With DFT (PBEsol), we obtain for a 2D form of PbSn₃O₄ (-1.2% uniaxial strain along the shortest lattice vector) (remark: doubtful) an ionisation energy of 4.7 eV.
With DFT-LDA, we obtain for a 2D form of SnMgO₂ (+1% equibiaxial in-plane strain) (remark: doubtful: it relaxed to a cell whose proportions differ from the given one's by over 8%) an ionisation energy of 5.1 eV.
Calculations on a 2D form of InTe with hybrid DFT (HSE06) yield an ionisation energy of 5.9 eV.
With DFT (PBEsol), we obtain for a 2D form of ordered Hf₀.₈Ti₀.₂Se₂ (+1% equibiaxial in-plane strain) an ionisation energy of 5.4 eV.
With DFT-LDA, we obtain for a 2D form of InS (using the InSe cell parameters) an ionisation energy of 6.3 eV.
Calculations on a 2D form of VReSe₂S₂ (in-plane uniaxial ε = +1%, ⊥ shortest lattice translation, other dimensions kept constant) with PW91 (remark: doubtful) yield an ionisation energy of 5.3 eV.
Calculations on a 2D form of ordered MoS₁.₅Se₀.₅ (+0.75% uniaxial strain along the shortest lattice vector) with DFT (PBEsol) (remark: doubtful) yield an ionisation energy of 5.6 eV.
With revTPSS, we obtain for a sheet of Re3Te2Se2Br (+1% biaxial strain in its plane) an ionisation energy of 6.0 eV.
Calculations on a sheet of WMoS4 with DFT (PBEsol) yield an ionisation energy of 5.9 eV.
Calculations on a 2D form of ordered Sn₀.₅Si₀.₅SSe (+1.2% equibiaxial in-plane strain) with DFT (PBEsol) (remark: doubtful) yield an ionisation energy of 5.8 eV.
Calculations on a sheet of GeSe (+0.75% uniaxial strain along a shortest lattice vector) with hybrid DFT (HSE06) yield an ionisation energy of 4.5 eV.
With DFT (PBE), we obtain for a 2D form of InB₂N₃ (uniaxial strain εyy = +0.75%, y in-plane and ⊥ shortest lattice vector) an ionisation energy of 5.2 eV.
Calculations on a 2D form of InSb₃Se₃Te₃ with HSE06@PBE (remark: doubtful) yield an ionisation energy of 5.5 eV.
Calculations on a sheet of SnScSbTe4 with DFT (PBE) (remark: doubtful) yield an ionisation energy of 4.5 eV.
With DFT (r2SCAN), we obtain for a 2D form of RbF (using the CsF cell parameters) an ionisation energy of 6.0 eV.
With BLYP, we obtain for a 2D form of BiAs₅Se₂Te₇ (using the BiSb₅Se₂Te₇ cell parameters) an ionisation energy of 5.0 eV.
With rSCAN, we obtain for a 2D form of In₃Se₂S (+1.5% equibiaxial in-plane strain) (remark: doubtful) an ionisation energy of 6.3 eV.
With DFT (PBEsol), we obtain for a 2D form of GeBi₂Te₄ (uniaxial strain εyy = -0.5%, y in-plane and ⊥ shortest lattice vector) (remark: doubtful) an ionisation energy of 4.7 eV.
Calculations on a 2D form of TiSnF₈ (+2% equibiaxial in-plane strain) with HSEsol yield an ionisation energy of 12.5 eV.
Calculations on a 2D form of ordered GaTe₀.₂₅Se₀.₂₅S₀.₅ with PBEsol+D3(BJ) (remark: doubtful) yield an ionisation energy of 5.3 eV.
With HSE03, we obtain for a 2D form of HfSe₂ an ionisation energy of 6.0 eV.
Calculations on a 2D form of ZrCl₂ with HSE06@PBE yield an ionisation energy of 4.7 eV.
With PBE+D3(BJ), we obtain for a 2D form of CdI₂ an ionisation energy of 6.3 eV.
With PBEsol+D3(BJ), we obtain for a 2D form of Sb₂Te₃ (+6% equibiaxial in-plane strain) an ionisation energy of 5.3 eV.
Calculations on a 2D form of ordered Bi₂Se₁.₅Te₁.₅ with DFT (r2SCAN) (remark: doubtful) yield an ionisation energy of 5.7 eV.
With LAK, we obtain for a sheet of PtSe2 (+1% uniaxial strain in its plane, at right angles to a shortest lattice vector) an ionisation energy of 6.0 eV.
Calculations on a 2D form of InSbSeTe₂ with PBE+D3(BJ) (remark: doubtful) yield an ionisation energy of 5.1 eV.
Calculations on a 2D form of NiClI (-1.2% equibiaxial in-plane strain) with LDA+U (remark: doubtful) yield an ionisation energy of 5.1 eV.
With DFT (r2SCAN), we obtain for a sheet of Cd3Pb2SiCl18 an ionisation energy of 8.1 eV.
Calculations on a 2D form of ordered WS₀.₅Se₁.₅ with DFT (PBEsol) (remark: doubtful) yield an ionisation energy of 5.1 eV.
Calculations on a 2D form of HfZrSeS₃O₂ (+2% equibiaxial in-plane strain) with HSEsol (remark: doubtful) yield an ionisation energy of 6.1 eV.
Calculations on a 2D form of InSe (+0.5% equibiaxial in-plane strain) with r2SCAN+D4 yield an ionisation energy of 6.2 eV.